EuPdIn2 in Cmcm
functional: r2SCAN
formation enthalpy: -0.72 eV atom⁻¹

intermetallic Sr2RhAuAl4 in Amm2
functional: r2SCAN
formation enthalpy: -0.64 eV atom⁻¹

intermetallic CaPdGa5 in P4/mmm
functional: r2SCAN
formation enthalpy: -0.41 eV atom⁻¹

Ba2CmRuO6 in Fm-3m
functional: r2SCAN
formation enthalpy: -2.64 eV atom⁻¹